Computed values

## orthorhombic K4Ca2Cd2BiSb3 in Fmm2
HSE06 hybrid DFT results
avg. distance from Bi to its 4 NNs: 3.124 Å